DFT results

tetragonal BaSrAg$_2$Te$_2$F$_2$ (No. 99), Bi$_{Te}$ (site 2 of 2), 1 of 8 replaced
functional: r2SCAN
remark: doubtful
net spin moment of the cell: 0.333 μB
largest spin moment on one atom: 0.087 μB

hexagonal LiAgC$_2$ (No. 187)
functional: optB88-vdW
calculated band gap: 1.40 eV

monoclinic Hf$_2$Ta$_3$ (No. 12), (001) surface, slab thickness = 8.7 Å
functional: PBEsol
work function: 3.49 eV

tetragonal CaRu$_2$BGe$_2$ (No. 123), neutral Ca$_{Ru}$, 24-atom supercell, referenced to the pure elements
functional: WC
remark: doubtful: it includes the strain energy of another functional's geometry
formation energy: 2.41 eV